Calculated properties

## CdHg<sub>2</sub>S<sub>2</sub>Se(010) surface in Cmc2<sub>1</sub>, slab thickness = 10.9 Å
DFT-HSE06 results
calculated E<sub>gap</sub>: 1.49 eV